crystal & symmetry & system & functional & result \\
\hline
Zn(IO$_{3}$)$_{2}$ & P2$_{1}$, monoclinic & - & r²SCAN & specific heat c$_{v}$ at 298 K 0.422 kJ/(kg K) \\
ordered Hg$_{0.5}$Cd$_{0.5}$Te & I-42d, tetragonal & holes & HSE06 + spin-orbit coupling & (PF/τ)_max (900 K, abs(S) ≥ 100 μV/K) 27 ×10¹⁰ W/(m K² s) \\
Ho3Rh9Sn3Si2 & P-62m & - & r²SCAN & resistivity ρ$_{a}$ at T = 300 K 92 μΩ-cm; ρ (I ∥ c) at 300 K 16 μΩ-cm \\
TaRu$_{3}$ & Pm-3m, cubic & - & PBEsol + spin-orbit coupling & ħΩ_p 7.7 eV; RMS Fermi speed 0.57 ×10⁶ m/s; logarithmic average phonon frequency ω$_{log}$ 17 meV; ħω̄_2 19 meV; λ⟨(ħω)²⟩ 250 meV²; phonon energy at 50% of the integrated e-ph coupling strength λ 18 meV \\